Computed values

[harmonic transition-state theory on optB88-vdW//rev-vdW-DF2] elementary step Al(C2H5)F2* → AlF2* + C2H5* on the Al-terminated D0₂₃-ZrAl3(110) slab (remark: the same calculation in rev-vdW-DF2 missed its lab check on barriers): log10 of the forward rate constant in s⁻¹ (200 °C) = 7.3, log10 of the forward rate constant in s⁻¹ (300 °C) = 8.3, log10 of the forward rate constant in s⁻¹ (400 °C) = 8.9, log10 of the backward rate constant in s⁻¹ (300 °C, per site at unit coverages) = 11.5, log10 of the reaction probability per collision from the gas (300 °C) = 0.0
[harmonic transition-state theory on RPBE//rev-vdW-DF2] reaction Ru(EtCp)2* → Ru(cyclo[C(CHCH3)CHCHCHCH])(EtCp)* + H* on Al-terminated RuAl(100) precovered with 4.3 C2H5 per nm², slab cell with a surface area of 1.61 nm² (remark: may be too fast, as any rise to the separated fragments isn't counted; the reactant is unbound in this method, so this means little): log10 of the forward rate constant in s⁻¹ (200 °C) = -9.8, log10 of the forward rate constant in s⁻¹ (300 °C) = -5.9, log10 of the forward rate constant in s⁻¹ (400 °C) = -3.2
[harmonic transition-state theory on optB88-vdW//rev-vdW-DF2] reaction Si2H6* → 2 SiH3* on Ni/Si-terminated NiSi(111) precovered with 1.9 (Cp) per nm², slab cell with a surface area of 1.54 nm² (remark: the same calculation in rev-vdW-DF2 missed its lab check on clean surfaces' barriers; only an estimate, as no saddle converged): log10 of the forward rate constant in s⁻¹ (200 °C) = 3.6, log10 of the forward rate constant in s⁻¹ (300 °C) = 4.8, log10 of the forward rate constant in s⁻¹ (400 °C) = 5.6, log10 of the backward rate constant in s⁻¹ (300 °C, per site at unit coverages) = -7.9, log10 of the reaction probability per collision from the gas (300 °C, if the layer doesn't block it) = -5.4
[harmonic transition-state theory on RPBE//rev-vdW-DF2] decomposition of adsorbed CCO to adsorbed CO and adsorbed atomic carbon on the Ir(100) surface: log10 of the forward rate constant in s⁻¹ (200 °C) = 6.8, log10 of the forward rate constant in s⁻¹ (300 °C) = 7.8, log10 of the forward rate constant in s⁻¹ (400 °C) = 8.6, log10 of the backward rate constant in s⁻¹ (300 °C, per site at unit coverages) = -1.3
[harmonic transition-state theory on r²SCAN+rVV10//rev-vdW-DF2] splitting of Rh(CH2CHCH2)3* into Rh(CH2CHCH2)2* and CH2CHCH2* on the (211) face of rhodium with preadsorbed oxygen at 7.9 × 10¹⁴ cm⁻², slab cell with a surface area of 1.78 nm² (remark: the same calculation in rev-vdW-DF2 missed its lab check on clean surfaces' barriers; the slab's lower magnetic state isn't used; may be too fast, as any rise to the separated fragments isn't counted): log10 of the forward rate constant in s⁻¹ (200 °C) = 10.5, log10 of the forward rate constant in s⁻¹ (300 °C) = 11.1, log10 of the forward rate constant in s⁻¹ (400 °C) = 11.5, log10 of the reaction probability per collision from the gas (300 °C, if the layer doesn't block it) = 0.0
[harmonic transition-state theory on RPBE//rev-vdW-DF2] (CH3)3CNH2(ads) → (CH3)3CNH(ads) + H(ads) on Mo(110) at a PF3 precoverage of 3.6 nm⁻², slab cell with a surface area of 1.12 nm² (remark: may be too fast, as any rise to the separated fragments isn't counted): log10 of the forward rate constant in s⁻¹ (200 °C) = 2.6, log10 of the forward rate constant in s⁻¹ (300 °C) = 4.4, log10 of the forward rate constant in s⁻¹ (400 °C) = 5.6
[harmonic transition-state theory on r²SCAN+rVV10//rev-vdW-DF2] the reaction Ru(cyclo[CH2CHCHCHCHCH])(C6H6)* → Ru(C6H6)* + cyclo[CH2CHCHCHCHCH]* on Ru(10-15) (remark: the same calculation in rev-vdW-DF2 missed its lab check on barriers; an adsorbate's ring lies on the surface, and has nearly left its metal): log10 of the forward rate constant in s⁻¹ (200 °C) = 7.1, log10 of the forward rate constant in s⁻¹ (300 °C) = 8.2, log10 of the forward rate constant in s⁻¹ (400 °C) = 8.9
[harmonic transition-state theory on optB88-vdW//rev-vdW-DF2] NH3* + Cl* → NH2* + HCl* on Al/Cu-terminated θ-CuAl2(101) (remark: the same calculation in rev-vdW-DF2 missed its lab check on barriers): log10 of the forward rate constant in s⁻¹ (200 °C, per site at unit coverages) = -0.3, log10 of the forward rate constant in s⁻¹ (300 °C, per site at unit coverages) = 2.0, log10 of the forward rate constant in s⁻¹ (400 °C, per site at unit coverages) = 3.7, log10 of the backward rate constant in s⁻¹ (300 °C, per site at unit coverages) = 10.7
[harmonic transition-state theory on RPBE//rev-vdW-DF2] reaction Mo(C6H6)2* → Mo(cyclo[CCHCHCHCHCH])(C6H6)* + H* on Si-terminated tetragonal MoSi2(112) precovered with 4.8 H per nm², slab cell with a surface area of 1.65 nm² (remark: the surface itself rearranges; may be too fast, as any rise to the separated fragments isn't counted): log10 of the forward rate constant in s⁻¹ (200 °C) = -6.5, log10 of the forward rate constant in s⁻¹ (300 °C) = -3.3, log10 of the forward rate constant in s⁻¹ (400 °C) = -1.0
[harmonic transition-state theory on rev-vdW-DF2] reaction Ti(N(CH3)2)2Cl2* → Ti(N(CH3)2)2Cl* + Cl* on Al-terminated Al3Ti(110) precovered with 2.9 N(CH3)2 per nm², slab cell with a surface area of 1.4 nm² (remark: this method missed its lab check on clean surfaces' barriers; the layer rearranges into a higher form than its reference, and a lower one may exist; the barrier may be too high, as the path starts above the reactants' lowest state; the program warned about an electronic state; may be too fast, as any rise to the separated fragments isn't counted): log10 of the forward rate constant in s⁻¹ (200 °C) = 5.2, log10 of the forward rate constant in s⁻¹ (300 °C) = 6.4, log10 of the forward rate constant in s⁻¹ (400 °C) = 7.2
[harmonic transition-state theory on RPBE//rev-vdW-DF2] HCl* → Cl* + H* on Si-terminated NiSi2(111) with 10.4 Si/nm² preadsorbed, slab cell with a surface area of 1.15 nm²: log10 of the forward rate constant in s⁻¹ (200 °C) = 11.2, log10 of the forward rate constant in s⁻¹ (300 °C) = 11.4, log10 of the forward rate constant in s⁻¹ (400 °C) = 11.6, log10 of the backward rate constant in s⁻¹ (300 °C, per site at unit coverages) = -2.1, log10 of the reaction probability per collision from the gas (300 °C) = -2.7
[harmonic transition-state theory on rev-vdW-DF2] SiCl4(ads) → SiCl3(ads) + Cl(ads) on Si-terminated Mo3Si(110) at an Cl precoverage of 4.4 nm⁻², slab cell with a surface area of 1.35 nm² (remark: this method missed its lab check on clean surfaces' barriers; DFT didn't follow the whole path): log10 of the forward rate constant in s⁻¹ (200 °C) = 9.4, log10 of the forward rate constant in s⁻¹ (300 °C) = 9.9, log10 of the forward rate constant in s⁻¹ (400 °C) = 10.2, log10 of the backward rate constant in s⁻¹ (300 °C, per site at unit coverages) = -1.5